{"compound": "a-InGaZnO (In:Ga:Zn = 1:3:2)", "system": "Ga atom (bonded to 4 O; 3.62 Å from the defect) at an O vacancy (charge +2; the missing O was bonded to 1 Ga and 2 Zn; nearest metals Zn at 2.4 Å, Zn at 2.6 Å, Ga at 2.8 Å, Ga at 3.4 Å and Ga at 3.4 Å)", "method": "LAK on r2SCAN geometries", "remark": "such values missed their lab check; a learned potential made the glass", "nuclear quadrupole coupling constant C_Q of ⁷¹Ga [MHz]": -15.2}
{"compound": "amorphous InGaZnO4 (cooled at 270 K/ps)", "system": "Ga atom (bonded to 4 O at 1.84 to 1.91 Å), defect-free, quenched sample 5", "method": "LAK on r2SCAN geometries", "remark": "such values missed their lab check; a learned potential made the glass", "nuclear quadrupole coupling constant C_Q of ⁷¹Ga [MHz]": 18.1}
{"compound": "amorphous In-Ga-Zn oxide (In:Ga:Zn = 1:4:1)", "system": "Ga atom (bonded to 4 O; 3.77 Å from the defect) (the lower in coupling of 2 such) at an O vacancy holding one H (charge -1; as H on metal; the missing O was bonded to 1 In and 2 Ga; nearest metals Ga at 1.4 Å, In at 1.9 Å, Ga at 2.1 Å, In at 3.4 Å and Ga at 3.5 Å)", "method": "HSE06 on r2SCAN geometries", "remark": "such values missed their lab check; a learned potential made the glass; metals trap two of the electrons, and in HSE06 such forms are almost never as stable as charge +1", "nuclear quadrupole coupling constant C_Q of ⁷¹Ga [MHz]": 26.5}
{"compound": "amorphous In-Ga-Zn oxide (In:Ga:Zn = 3:1:2)", "system": "Ga atom (bonded to 5 O at 1.90 to 2.16 Å), defect-free, quenched sample 2", "method": "HSE06 on r2SCAN geometries", "remark": "such values missed their lab check; a learned potential made the glass", "nuclear quadrupole coupling constant C_Q of ⁷¹Ga [MHz]": -14.0}
{"compound": "a-InGaZnO (In:Ga:Zn = 1:1:2)", "system": "Ga atom (bonded to 5 O; 3.19 Å from the defect) at an O vacancy holding two H (charge +2; as one H on metal and a hydroxyl; the missing O was bonded to 2 In and 2 Zn; nearest metals Zn at 1.8 Å, In at 2.1 Å, In at 2.4 Å, Zn at 3.0 Å and Ga at 3.4 Å)", "method": "LAK on r2SCAN geometries", "remark": "such values missed their lab check; a learned potential made the glass; the sign means little, as η is near 1", "nuclear quadrupole coupling constant C_Q of ⁷¹Ga [MHz]": 17.7}
{"compound": "Ga2O3 with an amorphous structure", "system": "Ga atom (bonded to 6 O; 3.94 Å from the defect) at interstitial H (charge -1; as H on metal; nearest metals Ga at 1.7 Å, Ga at 1.8 Å, Ga at 2.6 Å, Ga at 3.2 Å and Ga at 3.4 Å)", "method": "HSE06 on r2SCAN geometries", "remark": "such values missed their lab check; a learned potential made the glass; usually not the lowest form at this charge", "nuclear quadrupole coupling constant C_Q of ⁷¹Ga [MHz]": 11.8}
{"compound": "a-Ga-Zn-O (cation ratio Ga:Zn = 1:2)", "system": "Ga atom (bonded to 4 O at 1.80 to 1.87 Å) (the highest in coupling of 3 such), defect-free, melt-quenched sample 2", "method": "DFT (r2SCAN)", "remark": "such values missed their lab check; a learned potential made the glass; the sign means little, as η is near 1", "nuclear quadrupole coupling constant C_Q of ⁷¹Ga [MHz]": 17.2, "electric field gradient asymmetry parameter": 0.95}
{"compound": "a-InGaZnO (In:Ga:Zn = 2:2:1)", "system": "Ga atom (bonded to 5 O; 3.71 Å from the defect) at interstitial H (charge +1; as a hydroxyl; nearest metals Ga at 2.3 Å, Ga at 2.5 Å, Ga at 2.6 Å, In at 2.7 Å and In at 3.5 Å)", "method": "HSE06 on r2SCAN geometries", "remark": "such values missed their lab check; a learned potential made the glass; includes a lasting rearrangement of the glass; the sign means little, as η is near 1", "nuclear quadrupole coupling constant C_Q of ⁷¹Ga [MHz]": -8.7}
{"compound": "amorphous In-Ga oxide (In:Ga = 1:2)", "system": "Ga atom (bonded to 4 O; 3.32 Å from the defect) at interstitial H (charge +1; as a hydroxyl; nearest metals Ga at 2.4 Å, Ga at 2.4 Å, Ga at 2.7 Å, Ga at 2.8 Å and Ga at 3.0 Å)", "method": "DFT (r2SCAN)", "remark": "such values missed their lab check; a learned potential made the glass; includes a lasting rearrangement of the glass", "nuclear quadrupole coupling constant C_Q of ⁷¹Ga [MHz]": -17.3, "electric field gradient asymmetry parameter": 0.60}
{"compound": "a-InGaZnO (In:Ga:Zn = 1:2:1)", "system": "Ga atom (bonded to 4 O; 1.99 Å from the defect) at an O vacancy (charge +2; the missing O was bonded to 2 In and 1 Ga; nearest metals Ga at 2.0 Å, In at 2.0 Å, In at 2.9 Å, In at 3.4 Å and Ga at 3.5 Å)", "method": "DFT (r2SCAN)", "remark": "such values missed their lab check; a learned potential made the glass; includes a lasting rearrangement of the glass", "nuclear quadrupole coupling constant C_Q of ⁷¹Ga [MHz]": -7.3, "electric field gradient asymmetry parameter": 0.72}
{"compound": "a-Ga-Zn-O (cation ratio Ga:Zn = 2:1)", "system": "Ga atom (bonded to 4 O; to 5 O without the defect; 2.23 Å from the defect) at an O vacancy (charge +2; the missing O was bonded to 3 Ga; nearest metals Ga at 2.0 Å, Ga at 2.2 Å, Ga at 2.4 Å, Zn at 3.1 Å and Ga at 3.1 Å)", "method": "DFT (r2SCAN)", "remark": "such values missed their lab check; a learned potential made the glass", "nuclear quadrupole coupling constant C_Q of ⁷¹Ga [MHz]": -13.7, "electric field gradient asymmetry parameter": 0.09}
{"compound": "amorphous In-Ga-Zn oxide (In:Ga:Zn = 2:1:1)", "system": "Ga atom (bonded to 4 O at 1.83 to 1.89 Å) (the 3rd highest in coupling of 3 such), defect-free, quenched sample 6", "method": "r2SCAN with semicore states", "remark": "such values missed their lab check; a learned potential made the glass", "nuclear quadrupole coupling constant C_Q of ⁷¹Ga [MHz]": 10.5}
{"compound": "a-InGaZnO (In:Ga:Zn = 5:1:6)", "system": "Ga atom (bonded to 4 O; 2.68 Å from the defect) at interstitial H (charge -1; as a hydroxyl; nearest metals Zn at 2.4 Å, Zn at 2.5 Å, Zn at 2.5 Å, Ga at 2.7 Å and In at 2.8 Å)", "method": "LAK on r2SCAN geometries", "remark": "such values missed their lab check; a learned potential made the glass; it may ionize in a larger cell; metals trap two of the electrons, and in HSE06 such forms are almost never as stable as charge +1; includes a lasting rearrangement of the glass", "nuclear quadrupole coupling constant C_Q of ⁷¹Ga [MHz]": 18.7}
{"compound": "amorphous In-Ga oxide (In:Ga = 1:5)", "system": "Ga atom (bonded to 4 O; 3.43 Å from the defect) at an O vacancy holding one H (charge +1; as H on metal; the missing O was bonded to 3 Ga; nearest metals Ga at 1.9 Å, Ga at 2.1 Å, Ga at 2.3 Å, In at 3.0 Å and Ga at 3.4 Å)", "method": "HSE06 on r2SCAN geometries", "remark": "such values missed their lab check; a learned potential made the glass", "nuclear quadrupole coupling constant C_Q of ⁷¹Ga [MHz]": 12.9}
{"compound": "a-In-Ga-O (cation ratio In:Ga = 3:1)", "system": "Ga atom (bonded to 4 O; 3.16 Å from the defect) at an O vacancy holding two H (charge 0; as two H on metals; the missing O was bonded to 2 In and 2 Ga; nearest metals Ga at 2.1 Å, In at 2.1 Å, Ga at 2.2 Å, In at 2.5 Å and Ga at 3.3 Å)", "method": "HSE06 on r2SCAN geometries", "remark": "such values missed their lab check; a learned potential made the glass; the sign means little, as η is near 1", "nuclear quadrupole coupling constant C_Q of ⁷¹Ga [MHz]": -12.7}
{"compound": "a-InGaZnO (In:Ga:Zn = 5:1:3)", "system": "Ga atom (bonded to 4 O at 1.83 to 1.86 Å), defect-free, melt-quenched sample 2", "method": "DFT (r2SCAN)", "remark": "such values missed their lab check; a learned potential made the glass", "nuclear quadrupole coupling constant C_Q of ⁷¹Ga [MHz]": 10.6, "electric field gradient asymmetry parameter": 0.60}
{"compound": "a-InGaZnO (In:Ga:Zn = 4:2:3)", "system": "Ga atom (bonded to 4 O; 2.44 Å from the defect) at an O vacancy holding one H (charge -1; as H on metal; the missing O was bonded to 2 In and 2 Ga; nearest metals In at 1.5 Å, Zn at 1.7 Å, In at 2.3 Å, Ga at 2.8 Å and Ga at 3.7 Å)", "method": "HSE06 on r2SCAN geometries", "remark": "such values missed their lab check; a learned potential made the glass; metals trap two of the electrons, and in HSE06 such forms are almost never as stable as charge +1", "nuclear quadrupole coupling constant C_Q of ⁷¹Ga [MHz]": 20.4}
{"compound": "a-In-Ga-O (cation ratio In:Ga = 1:1)", "system": "Ga atom (bonded to 4 O at 1.82 to 1.86 Å), defect-free, melt-quenched sample 3", "method": "LAK on r2SCAN geometries", "remark": "such values missed their lab check; a learned potential made the glass", "nuclear quadrupole coupling constant C_Q of ⁷¹Ga [MHz]": 13.6}
{"compound": "a-InGaZnO (In:Ga:Zn = 1:1:4)", "system": "Ga atom (bonded to 4 O; 3.29 Å from the defect) at an O vacancy holding one H (charge +1; as H on metal; the missing O was bonded to 1 Ga and 2 Zn; nearest metals Ga at 1.7 Å, Zn at 1.9 Å, Zn at 2.9 Å, Ga at 3.4 Å and Zn at 3.4 Å)", "method": "LAK on r2SCAN geometries", "remark": "such values missed their lab check; a learned potential made the glass", "nuclear quadrupole coupling constant C_Q of ⁷¹Ga [MHz]": -9.2}